Calculated properties

The recoil ejection of GaF from the surface of amorphous InGaZnO4 slab, bare before O was replaced by 2 F at 0.9 per nm² (kick along the outward normal to the group GaF as a whole with ligands that it shared with its neighbours, which has 3 Ga-O, 1 Ga-F and 1 F-In bonds to the surface and whose Ga lies 1.48 Å below the highest atom, 1.16 nm² cell at 0 K) was studied in r2SCAN molecular dynamics (remark: not checked against measurements; a learned potential made the glass), where its estimated outward kinetic energy E_k retained by GaFO after ejection by a recoil of 17.18 eV equals 0.74 eV and its estimated outward kinetic energy E_k retained by GaFO after ejection by a recoil of 20.26 eV equals 5.49 eV.